compound & space group & functional & total magnetic moment per atom [μ_B/atom] \\
\hline
tin monoxide (SnO) & Cmce & optB86b-vdW & 0.00 \\